DFT results

MoCoNiSi3 (space group #160), (0001)-plane biaxial strain: +1.6%, cell clamped out of plane by PBEsol -> calculated Eg 0.0 eV